Simulation summary

## tetragonal TaHfO4 in P4/mmm
r2SCAN results
remark: doubtful
density of electronic states g(E) within roughly 0.4 eV on either side of the Fermi level: 0.553 states/eV per atom

## hexagonal AlAg in P-6m2, at a (0001) biaxial strain of -0.8%
PBE results
density of electronic states g(E) within roughly 0.4 eV on either side of the Fermi level: 0.271 states/eV per atom

## tetragonal Nb2Ta3C5 in I4/mmm, boron substitutional on carbon (next to 4 Nb and 2 Ta), B doping level: 20%
WC results
density of electronic states g(E) within roughly 0.4 eV on either side of the Fermi level: 0.332 states/eV per atom

## trigonal PtSnSe4 in P-3m1, antimony substitutional on tin, sublattice concentration 1/4
rVV10 results
density of electronic states g(E) within roughly 0.4 eV on either side of the Fermi level: 0.284 states/eV per atom

## (11-20) NiAs-type BiNi surface in P6_3/mmc, 8.2 Å thick film
r2SCAN results
density of electronic states g(E) within roughly 0.4 eV on either side of the Fermi level: 0.641 states/eV per atom

## tetragonal Co6NbTa in P4/mmm, tungsten substitutional on tantalum, sublattice concentration 1/4
MS2 results
density of electronic states g(E) within roughly 0.4 eV on either side of the Fermi level: 0.633 states/eV per atom

## MnCoSn2 in Fm-3m, Pb substituting for Sn, 12.5% Pb
vdW-DF results
remark: not the ground state
density of electronic states g(E) within roughly 0.4 eV on either side of the Fermi level: 1.053 states/eV per atom
degree of spin polarisation around EF: -49.91 %
net spin magnetic moment per cell: 12.73 μB
largest atomic spin magnetic moment: 2.976 μB

## orthorhombic Al3Ag in Cmmm, neutral missing aluminum atom (next to 2 Ag and 10 Al), 32 atoms per supercell
revPBE+D3(BJ) results
density of electronic states g(E) within roughly 0.4 eV on either side of the Fermi level: 0.366 states/eV per atom

## rhombohedral GaInTe2 in R-3m, neutral antisite tellurium on the indium sublattice, 28 atoms per supercell
PBEsol results
density of electronic states g(E) within roughly 0.4 eV on either side of the Fermi level: 0.420 states/eV per atom

## orthorhombic NiCoSi4 in Imma, neutral antisite cobalt on the nickel sublattice (site 1 of 2), 24 atoms per supercell
PBEsol results
density of electronic states g(E) within roughly 0.4 eV on either side of the Fermi level: 0.235 states/eV per atom

## hexagonal TaCsTe3 in P6_3/mmc, barium substitutional on cesium, sublattice concentration 1/6
PBE results
remark: doubtful: the cells may differ in a second way, such as a distortion that only some of them made, so their differences needn't come from the stated change
density of electronic states g(E) within roughly 0.4 eV on either side of the Fermi level: 0.371 states/eV per atom

## hexagonal Zr3Hf in P-6m2, neutral missing hafnium atom, 36 atoms per supercell
LAK results
density of electronic states g(E) within roughly 0.4 eV on either side of the Fermi level: 0.816 states/eV per atom

## monoclinic MoTe2 in P2_1/m
PBE results
density of electronic states g(E) within roughly 0.4 eV on either side of the Fermi level: 0.369 states/eV per atom

## HfSrSe6, neutral missing selenium atom (4-fold site) in a sheet, 32 atoms per supercell
PBE results
remark: doubtful
density of electronic states g(E) within roughly 0.4 eV on either side of the Fermi level: 0.341 states/eV per atom

## monoclinic MoW2Si6 in C2/m
PBEsol results
density of electronic states g(E) within roughly 0.4 eV on either side of the Fermi level: 0.126 states/eV per atom

## tetragonal Cu2As in P4/nmm, phosphorus substitutional on arsenic, P doping level: 25%
WC results
density of electronic states g(E) within roughly 0.4 eV on either side of the Fermi level: 0.322 states/eV per atom